PBEsol on HSE06 geometries run on diamond cubic Si (Fd-3m), interstitial Pt, charge +1, spin 1/2, about C2h symmetry, nucleus: Si with 4 Si at 2.32 to 2.37 Å, 3.91 Å from the atom with the most spin, mean of 4 alike (remark: probably depends on the cell's size) finished: spin-up minus spin-down electron count in the atom's Voronoi cell = 0.012 electrons
PBEsol on HSE06 geometries run on alpha-quartz SiO₂, Ptᵢ, charge +1, spin 1/2, about C2 symmetry, nucleus: Pt with 2 O at 2.05 Å, part of the defect and with the most spin finished: spin-up minus spin-down electron count in the atom's Voronoi cell = 0.714 electrons
DD-PBE0 on HSE06 geometries run on monoclinic HfO₂ (P2₁/c), Ni_Hf, charge +1, spin 1/2, about C1 symmetry, nucleus: Hf with 7 O at 2.04 to 2.37 Å, 2.37 Å from the atom with the most spin (remark: a lower, rearranged state exists; the ground state is unsure) finished: spin-up minus spin-down electron count in the atom's Voronoi cell = -0.009 electrons
HSE run on 4H-SiC (P6₃mc), nearest-neighbor P_C–Hᵢ pair, 4H polytype, charge +1, spin 1/2, on the hexagonal site of C, about Cs symmetry, nucleus: Si with 3 C at 1.85 to 1.86 Å, 1 H at 1.95 Å and 1 P at 2.16 Å, 1.95 Å from the atom with the most spin (remark: this charge is never the stable one) finished: spin-up minus spin-down electron count in the atom's Voronoi cell = 0.048 electrons, site-projected net spin of s character (PAW sphere) = 0.007 electrons, p-orbital spin population in the atom's PAW sphere = 0.008 electrons, d-projected spin magnetization within the atom's PAW sphere = 0.013 electrons
DD-PBE0 on HSE06 geometries run on beta-Si₃N₄, Si_N, charge +2, spin 1/2, on the N site with 3 Si at a mean 1.73 Å, about C1 symmetry, nucleus: Si with 3 N at 1.69 to 1.72 Å and 1 Si at 2.21 Å, 2.21 Å from the atom with the most spin finished: spin-up minus spin-down electron count in the atom's Voronoi cell = 0.029 electrons
PBEsol on HSE06 geometries run on rutile SnO₂, Fe_Sn, charge 0, spin 2, about D2h symmetry, nucleus: Sn with 6 O at 2.04 to 2.08 Å, 3.7 Å from the atom with the most spin, mean of 4 alike finished: spin-up minus spin-down electron count in the atom's Voronoi cell = 0.005 electrons
HSE run on GaN, nearest-neighbor Fe_Ga–V_N pair, charge +2, spin 2, about Cs symmetry, nucleus: Ga with 4 N at 1.92 to 1.95 Å, 3.24 Å from the atom with the most spin finished: spin-up minus spin-down electron count in the atom's Voronoi cell = 0.008 electrons, site-projected net spin of s character (PAW sphere) = 0.003 electrons, p-orbital spin population in the atom's PAW sphere = 0.006 electrons, d-projected spin magnetization within the atom's PAW sphere = 0.003 electrons
HSE run on HfZrO4 (Pc), Cu on Hf's site, polar orthorhombic phase, Hf and Zr in alternate (001) planes, charge +1, spin 2, about C1 symmetry, nucleus: Zr with 7 O at 2.04 to 2.30 Å, 3.62 Å from the atom with the most spin (remark: this charge is never the stable one; a lower, rearranged state exists) finished: spin-up minus spin-down electron count in the atom's Voronoi cell = 0.004 electrons, site-projected net spin of s character (PAW sphere) = 0.002 electrons, p-orbital spin population in the atom's PAW sphere = 0.001 electrons, d-projected spin magnetization within the atom's PAW sphere = 0.001 electrons